Calculated properties

* YKCl$_{4}$ (P2/c, No. 13): r2SCAN with spin–orbit coupling r2SCAN+SOC band gap 5.27 eV
* CsRbLi4As2 (Pmm2): r2SCAN with spin–orbit coupling spin-splitting energy ΔE (VB) 0.00 meV, conduction-band spin splitting 0.00 meV
* CoFeAcSi$_{2}$ (I$\bar{4}$m2, No. 119): r2SCAN meta-GGA shortest Co–Si bond length 2.31 angstrom, shortest Fe–Si bond length 2.31 angstrom, shortest Ac–Si bond length 3.32 angstrom
* BiGaCl4 (C2/c): r2SCAN+rVV10 4s-projected electron count per Ga site in the occupied bands 2.0, occupied Ga 4s band centre relative to the VBM -2.40 eV, 4p-projected electron count per Ga site in the occupied bands 0.8, 6s-projected electron count per Bi site in the occupied bands 2.0, occupied Bi 6s band centre relative to the VBM -9.48 eV, 6p-projected electron count per Bi site in the occupied bands 1.8
* NbTaC$_{2}$ (R3m, No. 160): r2SCAN meta-GGA shear elastic modulus 214 GPa, Young's modulus (Y) 523 GPa, Poisson's ratio σ 0.22, density 10.9 g/cc, inverse volume compressibility 314 GPa, A$_{U}$ 0.04
* IrV$_{2}$Ti$_{2}$ (I4/mmm, No. 139): r2SCAN meta-GGA ω$_{p}$ 3.23 eV, rms electron group velocity at E$_{F}$ 2.75 ×10⁵ m/s, λ × ρ$_{0}$ 14.3 ×10⁻¹⁶ Ω m², smallest intraband plasma frequency 2.07 eV, highest plasma frequency ω$_{p}$ in any direction 3.67 eV, product of bulk resistivity and mean free path (ρ$_{0λ}$) along the optimal axis 11.1 ×10⁻¹⁶ Ω m²
* ScFe4B4 (P42/n): r2SCAN meta-GGA density 5.72 g/cc
* SnCuKCl$_{6}$ (P$\bar{3}$1c, No. 163): r2SCAN+rVV10 shortest Sn–Cl bond length 2.46 angstrom, shortest Cu–Cl bond length 2.51 angstrom, shortest K–Cl bond length 3.07 angstrom